DFT results

Formula	Space group	Case	Method	Theoretical bandgap [eV]
ScTaMo₄ intermetallic	F4̄3m, no. 216	-	DFT (PBEsol)	0.00
Al2PAs	P3m1	+1% biaxial strain in the (0001) plane	GLLB-SC	2.96
GeSiO4	P-421m	-	hybrid DFT (HSE06)	4.88
GeZr3O8	Pmmm	-	DFT (r2SCAN)	1.60
ordered GeS₀.₅Se₁.₅	C2, no. 5	ε_biax = -1% in the (100) plane	DFT (PBEsol)	1.65
CdI2-type MgI2	P-3m1	-	PBE+D3(BJ)	3.48
Ti₂NbCN₂	P3̄m1, no. 164	-	optB88-vdW	0.00
CdZnTe2	P3m1	-	HSE06@PBE	1.35